DFT results

Compound, Space group, System, Theory, Strain energy [meV atom⁻¹], Longitudinal stress in uniaxial tension (+) or compression (−) [GPa]
ordered Si₀.₅Sn₀.₅, #166, "ε_[0001] = +1%, uniaxial", MACE-MPA-0 (machine-learned potential), 0.696, 0.824